First-principles data

Task: estimate the the learned potential PET-MAD, at its own relaxed structure and not DFT's result for Tl2BiCu3Se4 in P21/m, No. 11.
Answer: volume V after geometry optimisation with a machine-learned force field 23.83 A^3/atom, MLIP formation energy (MLIP-relaxed structures) -0.335 eV atom⁻¹ and energy relative to competing phases from a machine-learning potential at its own optimized geometries 33 meV atom⁻¹

Task: estimate the the learned potential PET-MAD, at its own relaxed structure and not DFT's result for Ag3Cd2 in P-3m1, No. 164.
Answer: volume V after geometry optimisation with a machine-learned force field 18.71 A^3/atom, MLIP formation energy (MLIP-relaxed structures) -0.016 eV atom⁻¹ and energy relative to competing phases from a machine-learning potential at its own optimized geometries 46 meV atom⁻¹

Q: What does the learned potential PET-MAD, at its own relaxed structure and not DFT's give for NaMgSbO4 in P2/m?
A: The volume V after geometry optimisation with a machine-learned force field is 12.99 A^3/atom, the MLIP formation energy (MLIP-relaxed structures) is -2.051 eV atom⁻¹ and the energy relative to competing phases from a machine-learning potential at its own optimized geometries is 75 meV atom⁻¹.

Task: estimate the the learned potential PET-MAD, at its own relaxed structure and not DFT's result for Ag3PaTe4 in P-43m, No. 215.
Answer: volume V after geometry optimisation with a machine-learned force field 34.84 A^3/atom, MLIP formation energy (MLIP-relaxed structures) -0.357 eV atom⁻¹ and energy relative to competing phases from a machine-learning potential at its own optimized geometries 189 meV atom⁻¹